Computed values

crystal; symmetry; theory; result
Ti5NbBi2; P-4m2; DFT (r2SCAN); ΔHf -0.16 eV atom⁻¹
La3ZrAl8; R3m; DFT (r2SCAN); volume 21.2 A^3/atom
YGaPo2; R-3m; hybrid DFT (HSE06); calculated band gap Eg 0.34 eV
Tl2Pu2Br7; Cmmm; r²SCAN+rVV10; Pu local moment 5.22 Bohr magnetons